Simulation summary

When a single P adatom on Pd(100) is calculated with r2SCAN+rVV10 (remark: this method missed its lab check on barriers; the slab's magnetism may be an artefact), the lowest-barrier direction's hop activation energy is 1.034 eV.
When an adsorbed Ga monomer on Si(100)-(2×1) with one H at each end of every surface dimer is calculated with r2SCAN+rVV10 (remark: this method missed its lab check on barriers), the lowest-barrier direction's hop activation energy is 0.125 eV and the activation energy for adatom hopping in the second easiest direction is 0.268 eV.